Calculated properties

r²SCAN+U run on IrV3O9 (P63/mmc) finished: total magnetic moment per atom = 0.00 μ_B/atom
r²SCAN run on FeAs3 (Im-3) finished: total magnetic moment per atom = 0.00 μ_B/atom
r²SCAN run on Mg5TeSe3S (P1) finished: total magnetic moment per atom = 0.00 μ_B/atom
r²SCAN+rVV10 run on Te16O33 (P1) finished: total magnetic moment per atom = 0.00 μ_B/atom
r²SCAN+rVV10 run on Ba2BiScO6 (Fm-3m) finished: total magnetic moment per atom = 0.00 μ_B/atom
HSE run on Nd2Zn2SbAsO2 (P2/m) (remark: 4f moments left out) finished: total magnetic moment per atom = 0.00 μ_B/atom
rev-vdW-DF2 run on PdSiSe3 (P4/m) finished: total magnetic moment per atom = 0.00 μ_B/atom
r²SCAN+D4 run on bismuth monoselenide (P-3m1) finished: total magnetic moment per atom = 0.00 μ_B/atom
r²SCAN run on Hf5GaSb3 (P63/mcm) finished: total magnetic moment per atom = 0.00 μ_B/atom
r²SCAN+rVV10 run on germanium diselenide (P42/nmc) finished: total magnetic moment per atom = 0.00 μ_B/atom
HSE run on half-Heusler ZrIrSb finished: total magnetic moment per atom = 0.00 μ_B/atom
r²SCAN run on TaW2Pt (P4/nmm) finished: total magnetic moment per atom = 0.00 μ_B/atom
r²SCAN+rVV10 run on TaO(BO3) (Imma) finished: total magnetic moment per atom = 0.00 μ_B/atom
r²SCAN run on Lu3AlN (Pm-3m) finished: total magnetic moment per atom = 0.00 μ_B/atom
r²SCAN run on K5AgP2 (P63/mmc) finished: total magnetic moment per atom = 0.00 μ_B/atom
PBE0 run on CaNdNiTaO6 (Pc) (remark: 4f moments left out) finished: total magnetic moment per atom = 0.00 μ_B/atom
r²SCAN run on LiMgOF (P4/nmm) finished: total magnetic moment per atom = 0.00 μ_B/atom
r²SCAN run on In5As4P (P21) finished: total magnetic moment per atom = 0.00 μ_B/atom
r²SCAN run on Pt4Bi3Sb5 (Pm) finished: total magnetic moment per atom = 0.00 μ_B/atom
HSEsol run on rhombohedral Ba2BiTaO6 finished: total magnetic moment per atom = 0.00 μ_B/atom
r²SCAN+U+rVV10 run on chromium(III) oxychloride (Pmmn) (remark: the magnetic order is undecided) finished: total magnetic moment per atom = 1.00 μ_B/atom
r²SCAN run on HgCd3O4 (Cmmm) finished: total magnetic moment per atom = 0.00 μ_B/atom
r²SCAN run on KAg2Se2 (I4/mmm) finished: total magnetic moment per atom = 0.00 μ_B/atom
r²SCAN+U run on β-magnesium molybdate (C2/m) finished: total magnetic moment per atom = 0.00 μ_B/atom